Simulation summary

DFT-LDA run on AuAg2Sn2 (space group Pmma) finished: atomic volume = 20.5 A^3/atom
DFT (PBEsol) run on orthorhombic ordered K0.2Na0.8I (space group Immm) (remark: without LO-TO splitting) finished: highest Γ-point phonon frequency = 158 cm-1
r2SCAN meta-GGA run on monoclinic Sr2CaCoS6 (space group P2_1/c), magnetic ordering: ferromagnetic finished: formation enthalpy = -1.39 eV atom⁻¹
HSE06 hybrid DFT run on rhombohedral Ti2CoNiSi2 (space group R3m), +2% biaxial strain parallel to (0001) finished: calculated band gap = 0.00 eV
HSE06 hybrid DFT run on Sr3WO6 (space group C2/m), +1% biaxial strain in the (010) plane finished: atomic volume = 15.1 A^3/atom
r2SCAN meta-GGA run on monoclinic TaVCo2 (space group P2_1/m) finished: near-Fermi-level density of states (DOS, window half-width ≈ 0.2 eV) = 0.579 states/eV per atom
DD-RSH-CAM run on GaAl3P2Sb2 (space group Amm2), -3% uniaxial strain along [001] finished: calculated band gap = 1.13 eV
SevenNet-l3i5 (machine-learned potential) run on monoclinic ordered CuIn0.5Al0.5O2 (space group P2/m) finished: incompressibility = 150 GPa